DFT results

Li2CoTiO4 (P1), P1 order by MACE-MPA-0 (machine-learned potential) (remark: not the ground state) -> bulk modulus 112 GPa
Ga₃In₅Ir₄ (P4̄3m) by MACE-MPA-0 (machine-learned potential) -> bulk modulus 100 GPa
hcp cadmium (P6₃/mmc) by PBE -> bulk modulus 40 GPa; vs measured: bulk modulus = 46.74 GPa (hexagonal close-packed)
skutterudite iridium triphosphide by PBEsol -> bulk modulus 186 GPa
ThK₂F₆ (P6̄2m) by PBEsol -> bulk modulus 47 GPa
TiSnPb₂O₆ (Fm3̄m) by SevenNet-0 (machine-learned potential) -> bulk modulus 165 GPa
NbHf₃O₈ (Pm3̄m) by MACE-MPA-0 (machine-learned potential) -> bulk modulus 264 GPa
Mg₂AsBr (R3m) by PBE -> bulk modulus 21 GPa
In₃NAsSb (P3m1) by PET-MAD-S 1.6 (machine-learned potential) -> bulk modulus 60 GPa
SnGe (F4̄3m) by AM05 -> bulk modulus 51 GPa
t-selenium by AM05 -> bulk modulus 20 GPa; vs measured: bulk modulus = 9.27 GPa (hexagonal, piston displacement)
AuCu3-type Sn₃Th (Pm3̄m) by SevenNet-0 (machine-learned potential) -> bulk modulus 60 GPa